{"formula": "CoSi2", "sg": "Fm-3m, #225", "case": "freestanding 0.71 nm thick membrane with (100) surface orientation, made, 5 atomic layers, Si-terminated on both sides, ordered Cl adlayer of 7.1 atoms/nm² on the top surface", "xc": "r2SCAN", "height of Cl above the film's highest atom [Å]": 2.03, "shortest distance from adsorbed Cl to Si [Å]": 2.09}